Calculated properties

r2SCAN+rVV10 gives a free-standing (001) slab of nonpolar orthorhombic (Pbcn) ZrO2 with 6 cation layers (H2O adsorbed on both surfaces at 1 per 28 Å² each, indexed to lattice parameters 5.0, 5.6 and 5.2 Å) (remark: not checked against measurements; the Pbcn crystal isn't quite a minimum; it may have no barrier to the lower form; sensitive to the arrangement of H; only metastable) a magnitude of the vacuum potential step across the slab of 0.00 eV.
r2SCAN+rVV10 gives a freestanding (001) film of orthorhombic TiO2 (brookite, space group Pbca) with a thickness of 6 cation layers (HF adsorbed on both surfaces at 2 per 50 Å² each, indexed to lattice parameters 9.2, 5.4 and 5.1 Å) (remark: not checked against measurements; sensitive to the arrangement of H) a magnitude of the vacuum potential step across the slab of 0.00 eV and an ionisation potential shift relative to the clean slab (measured from the bulk valence band maximum, averaged over the two faces) of 0.53 eV.
PBEsol on r2SCAN+rVV10 geometries predicts that a free-standing HfO2 slab (parent phase: tetragonal P42/nmc, orientation: (101), cation layers: 5) (HCl adsorbed on both surfaces at 1 per 45 Å² each, indexed to lattice parameters 3.6, 3.6 and 5.2 Å) (remark: not checked against measurements; sensitive to the arrangement of H) has a magnitude of the vacuum potential step across the slab of 0.00 eV.
HSE06 on r2SCAN+rVV10 geometries gives a free-standing (010) film of 6 cation layers cut from monoclinic (P21/c) Hf0.5Zr0.5O2 (Hf and Zr in alternate planes, with 3 H2O taken up on each face per 27 Å² cell) (remark: not checked against measurements; some molecules are loosely bound and turn easily; sensitive to the arrangement of H) a magnitude of the vacuum potential step across the slab of 0.09 eV and an ionisation potential shift relative to the clean slab (measured from the bulk valence band maximum, averaged over the two faces) of -2.41 eV.
PBEsol on r2SCAN+rVV10 geometries gives C2/m β-Ga2O3 as a free-standing (001) film of 6 cation layers (2×1 slab with NH3 adsorbed on both sides, 2 per 37 Å² on each, indexed to a 12.2 × 3.0 × 5.8 Å cell) (remark: not checked against measurements; sensitive to the arrangement of H) a magnitude of the vacuum potential step across the slab of 0.42 eV.